rev-vdW-DF2 predicts that the reaction HfCpCl2* → HfCl2* + (Cp)* on Si-terminated HfSi(210) (axes b < c < a) (remark: DFT didn't follow the whole path) has a transition-state Hf–C bond length for the bond being broken of 3.26 Å, a rigid-slab imaginary frequency at the first-order saddle point, given as a positive number of 79 cm^-1, a net QTAIM charge on the adsorbate in the transition state of -0.49 e and a zero-point vibrational energy correction to the forward reaction barrier of -0.07 eV.
rev-vdW-DF2 gives the reaction HfCpN* + H* → HfN* + CpH* on Hf/N-terminated HfN(100) (remark: the saddle is only one stage's, and another may be higher; DFT didn't follow the whole path) a transition-state Hf–C bond length for the bond being broken of 2.44 Å, a forming C-H bond distance at the TS of 1.53 Å, a rigid-slab imaginary frequency at the first-order saddle point, given as a positive number of 1294 cm^-1, a net QTAIM charge on the adsorbate in the transition state of -1.02 e and a zero-point vibrational energy correction to the forward reaction barrier of -0.06 eV.